We ran PBEsol on HSE06 geometries on an O vacancy with added N (charge -1; 2.2 Å into the amorphous InGaZnO4 from the interface; nearest its centre are N at 0.0 Å, Ga at 1.9 Å and Zn at 2.0 Å) in a stack of amorphous SiO2 on amorphous InGaZnO4 (model 2) (remark: atoms' shifts narrowly missed their lab check; one small model of the interface; includes a wider rearrangement of the stack) and found that its defect-induced Ga 2p BE shift in the initial-state approximation (one atom, 1.9 Å from the defect center) is -0.22 eV, its defect-induced Zn 2p BE shift in the initial-state approximation (one atom, 2.0 Å from the defect center) is -0.34 eV, its defect-induced Ga 2p BE shift in the initial-state approximation (one atom, 2.0 Å from the defect center) is -0.18 eV, its defect-induced In 3d BE shift in the initial-state approximation (one atom, 2.2 Å from the defect center) is -0.22 eV, its defect-induced O 1s BE shift in the initial-state approximation (one atom, 2.8 Å from the defect center) is -0.30 eV and its defect-induced O 1s BE shift in the initial-state approximation (one atom, 2.9 Å from the defect center) is -0.54 eV. We ran r2SCAN on substitutional In on the Zr site in amorphous Ru50Zr50 (averaged over the different sites) (remark: this method missed its lab check; a learned potential made the glass; only 1 site gave a value; sites were chosen for an easy hop of the host's atom) and found that its vacancy-hop activation energy relative to Zr self-diffusion (migration barrier difference minus binding energy) is -0.16 eV. When a Zn atom (bonded to 4 O; 2.39 Å from the defect) at an O vacancy holding two H (charge +2; as one H on metal and a hydroxyl; the missing O was bonded to 1 In, 1 Ga and 1 Zn; nearest metals Ga at 1.7 Å, In at 2.3 Å, Zn at 2.4 Å, In at 3.3 Å and Zn at 3.4 Å) in amorphous In-Ga-Zn oxide (In:Ga:Zn = 2:1:2) is calculated with r2SCAN (remark: such values missed their lab check; a learned potential made the glass; the sign means little, as η is near 1), the nuclear quadrupole coupling constant C_Q of ⁶⁷Zn is 23.5 MHz and the quadrupolar asymmetry is 0.95. We ran RPBE on r2SCAN geometries on Co impurity in iridium(IV) oxide (IrO2) (space group P42/mnm) (Δμ_i ≤ 0 and vacancy E_f ≥ 0 as the only bounds on the rich limits, no limits from other compounds) (remark: not checked against measurements) and found that its Q_int (equilibrium, Ir-rich, from the most stable site) is 3.48 eV and its Q_int (equilibrium, O-rich, from the most stable site) is 5.30 eV. When the etch step *NbF + *F → NbF2(g) (the Nb is an adatom, and takes F from the terrace) on F-covered Nb(110) (3.3 F atoms per nm² on the terrace) (cell area 1.23 nm²) is calculated with transition-state theory on RPBE//r2SCAN+rVV10 (remark: not checked against measurements; a higher saddle may lie on the way; the products lie above the transition state), the base-10 logarithm of the rate constant over the barrier, in s⁻¹, at 25 °C is 7.4, the base-10 logarithm of the rate constant over the barrier, in s⁻¹, at 250 °C is 9.8 and the base-10 logarithm of the rate constant over the barrier, in s⁻¹, at 600 °C is 11.1. When an isolated Cu adatom on Al(111) with 25% Ir in the top layer is calculated with r2SCAN+rVV10 (remark: a lower site may have been missed; the adatom is metastable, as it's lower once it enters or rearranges the surface; the adatom is partly embedded, or the surface buckles under it; probably depends on the cell's size; the added element's arrangement is assumed), the nearest Al neighbor distance at the minimum-energy binding site is 2.40 Å, the perpendicular height over the clean surface's highest atom, in the most favorable site is 0.73 Å and the absolute Hirshfeld spin moment of the adatom at its most stable site is 0.00 Bohr magnetons. When the reaction Ga* + 3 F* + Zn(C2H5)2(g) → GaF2(C2H5)(g) + ZnF(C2H5)(g) at the added Ga atom (originally bonded to 6 F) on GaF3(01-12) with one added GaF3 unit (2.01 nm² cell) is calculated with RPBE//r2SCAN+rVV10 (remark: r2SCAN+rVV10 missed its lab check on which materials etch), the overall reaction energy per removed atom is 0.22 eV. We ran binary-encounter-Bethe (BEB) theory on G0W0 levels//ωB97X-D3(BJ) on gaseous HfClBr2 (name: dibromochlorohafnium) (remark: not checked against measurements) and found that its σ_ion (total, electron impact, 50 eV) is 16.0 Å², its σ_ion (total, electron impact, 70 eV) is 16.2 Å², its σ_ion (total, electron impact, 100 eV) is 15.2 Å², its σ_ion (total, electron impact, 200 eV) is 11.5 Å², its σ_ion (total, electron impact, 500 eV) is 6.48 Å² and its σ_ion (total, electron impact, 1000 eV) is 3.87 Å². We ran r2SCAN on Ti substituting for Al at the coincidence interface of Al3Sc(111) with Ti-terminated TiN(111) (energetically preferred site, 0.87 nm² of interface per solute atom, 1:4 surface cells matched at 0°, mismatch strain of -3.4% and -3.4% taken up by TiN) (remark: an idealized interface, with no sites tried inside the TiN) and found that its shortest Ti-Al distance from the solute is 2.83 Å, its shortest Ti-Sc distance from the solute is 2.83 Å, its magnetic moment of the Ti solute (Hirshfeld) is 1.31 Bohr magnetons and its V_Voronoi of the Ti solute is 17.1 Å³. We ran RPBE//rev-vdW-DF2 on NH2 adsorbed on the MeCp-precovered Ru(0001) surface (1.9 MeCp/nm²) (A = 1.59 nm²) (remark: the same calculation in rev-vdW-DF2 missed its lab check on clean surfaces) and found that its formation energy relative to NH3(g) and H2(g) is 0.04 eV. We ran r2SCAN on a Si dangling bond (backed by three O) with added NH2 near the interface of SiO2 on Si0.5Ge0.5(001) strained to Si (3.2 Å into the a-SiO2 from interface 2) (remark: one site in one model; shallow levels aren't counted; a lower structure may be missing; its depth differs with its charge) and found that its charge state stable throughout the band gap of Si0.5Ge0.5 is 0.00 e. We ran LAK on r2SCAN geometries on a Ga atom (bonded to 4 O; 3.44 Å from the defect) at interstitial H (charge -1; as H on metal; nearest metals Zn at 1.8 Å, In at 1.8 Å, In at 2.7 Å, Zn at 3.3 Å and Zn at 3.3 Å) in amorphous In-Ga-Zn oxide (In:Ga:Zn = 3:2:1) (remark: such values missed their lab check; a learned potential made the glass; usually not the lowest form at this charge) and found that its ⁷¹Ga quadrupolar coupling constant C_Q is 22.2 MHz.